Calculated properties

crystal, symmetry, case, functional, remark, result
bixbyite diindium trioxide, "Ia3̄, cubic", "Mn dopant on an In site, charge 0, spin 2, on the In site with 6 O at a mean 2.19 Å, about C2 symmetry, nucleus: In with 6 O at 2.10 to 2.23 Å, 3.87 Å from the atom with the most spin, mean of 2 alike", DD-PBE0 on HSE06 geometries, "the sign means little, as η is near 1", quadrupole coupling eQVzz/h of ¹¹⁵In 133 MHz
InGaZnO4, P2/m, "N on O's site next to a vacancy of O, Ga and Zn ordered in rows, charge 0, spin 1/2, on the O site with 2 Ga and 2 Zn at a mean 1.99 Å and the O site with 2 Ga and 2 Zn at a mean 2.03 Å, about C1 symmetry, nucleus: In with 6 O at 2.14 to 2.22 Å, 3.6 Å from the atom with the most spin", HSE, "this charge is never the stable one; the sign means little, as η is near 1", quadrupole coupling eQVzz/h of ¹¹⁵In 152 MHz; field-gradient asymmetry η 0.93